tetragonal Ca-Ag-Au-In compound Ca2Ag3AuIn2 in P-4m2 was studied in DFT-PBEsol, where its formation energy equals -0.39 eV atom⁻¹.
Ag2CdGeTe4 in I-4 was studied in SevenNet-l3i5 (machine-learned potential), where its formation energy equals -0.19 eV atom⁻¹.
Within r2SCAN+rVV10, Hf3Pt3Ge2C in I-4m2 is found to have a formation energy of -0.55 eV atom⁻¹.
tetragonal Sr2CaInC (strontium calcium indium carbide) in P4/mmm was studied in DFT-HSE06, where its formation energy equals 0.19 eV atom⁻¹.
Al6N2P2SbAs in P1 was studied in DFT-HSE06, where its formation energy equals -0.63 eV atom⁻¹.
monoclinic Be2Pb2PAs3 in C2 was studied in N12, where its formation energy equals 0.06 eV atom⁻¹.
Within DFT-PBEsol, orthorhombic In2SiO5 in Cmcm is found to have a formation energy of -1.94 eV atom⁻¹.
cubic Yb4Ag3PtSb4 (ytterbium silver platinum antimonide) in P-43m was studied in LAK (remark: doubtful: it includes the strain energy of another functional's geometry), where its formation energy equals -0.81 eV atom⁻¹.